Formula & Space group & System & Functional & Strain normal to the (001) plane [%] \\
\hline
CdTeMoO6 & P-421m & -1.2% biaxial strain in the (001) plane & rev-vdW-DF2 & 0.881 \\